DFT results

Compound & Symmetry & System & Method & Smallest-magnitude principal value of the ¹³C hyperfine tensor [MHz] & A(¹³C) principal value (second largest in magnitude) [MHz] & Largest-magnitude principal component of the carbon-13 HFC tensor [MHz] & Core contribution to A_iso(¹³C) [MHz] \\
\hline
diamond (C) & - & substitutional Os (OsC), charge +1, spin 1/2, about D2d symmetry, nucleus: C with 4 C at 1.53 to 1.54 Å, 5.05 Å from the atom with the most spin, mean of 4 alike & HSE & 1.81 & 1.89 & 3.04 & -0.24 \\
4H-SiC & P6_3mc & defect pair of a vanadium atom occupying a Si lattice site and a Cl atom occupying a C lattice site, 4H polytype, charge +3, spin 1/2, on the quasi-cubic site of C and the quasi-cubic site of Si, about Cs symmetry, nucleus: C with 3 Si at 1.87 to 1.92 Å and 1 V at 1.88 Å, 1.88 Å from the atom with the most spin & HSE & -15.5 & -16.0 & -22.7 & 7.01 \\